SrTcO3 (No. 74), neutral O-site vacancy (4-fold site), 30-atom simulation cell by DFT-PBEsol → density of states within about 0.4 eV of the Fermi level 0.549 states/eV per atom
Hf20MoGe11 (Amm2) by HISS → density of states within about 0.4 eV of the Fermi level 0.403 states/eV per atom
Au (No. 229), substitutional Re, 1/32 substitution by DFT-r2SCAN → density of states within about 0.4 eV of the Fermi level 0.298 states/eV per atom, spin polarisation near the Fermi level 3.85 %, net spin moment of the cell 2.877 μB, largest spin moment on one atom 2.452 μB
Mg3La4 (No. 10) by DFT-r2SCAN → density of states within about 0.4 eV of the Fermi level 1.258 states/eV per atom
HfIrIn (No. 189), neutral Hf-site vacancy, 27-atom simulation cell by r²SCAN+SOC → density of states within about 0.4 eV of the Fermi level 0.500 states/eV per atom
La2Ni3AuAs4 (No. 115), neutral Ni on the Au site, 40-atom simulation cell by HISS → density of states within about 0.4 eV of the Fermi level 0.291 states/eV per atom
MgLa2Ir3Ge4 (C222), Pb substituting for Ge (site 1 of 3), 1 in 12 by DFT-PBEsol → density of states within about 0.4 eV of the Fermi level 0.581 states/eV per atom
ZrTaC2 (No. 166), Hf replacing Zr, 1/8 substitution by DFT-r2SCAN → density of states within about 0.4 eV of the Fermi level 0.243 states/eV per atom
Al2AsSb (R-3m), Bi substituting for Sb, 1 in 13 by r²SCAN+SOC → density of states within about 0.4 eV of the Fermi level 0.325 states/eV per atom
Zr4InC2Se (P-6m2), neutral C vacancy, 32-atom cell by DFT-HSE06 → density of states within about 0.4 eV of the Fermi level 0.285 states/eV per atom
L21 MnCo2Si, Ru replacing Mn, 1/8 substitution by DFT-HSE06 → density of states within about 0.4 eV of the Fermi level 0.219 states/eV per atom, spin polarisation near the Fermi level 48.64 %, net spin moment of the cell 41 μB, largest spin moment on one atom 3.516 μB
W5GeSi9 (No. 107) by v2-sregTM → density of states within about 0.4 eV of the Fermi level 0.130 states/eV per atom
Ti3Te (No. 223), neutral Te on the Ti site, 32-atom simulation cell by DFT-r2SCAN → density of states within about 0.4 eV of the Fermi level 1.071 states/eV per atom
TaN (P-62m), La substituting for Ta (6-fold site), 1 in 18 by DFT-r2SCAN → density of states within about 0.4 eV of the Fermi level 0.132 states/eV per atom
Pt3Pd4Au (No. 12) by HISS → density of states within about 0.4 eV of the Fermi level 0.971 states/eV per atom
TaMoS3Te (No. 44), neutral Mo on the Te site, 24-atom simulation cell by r²SCAN+rVV10 (remark: doubtful: the cell, or its vacuum, may be too small for this result) → density of states within about 0.4 eV of the Fermi level 0.269 states/eV per atom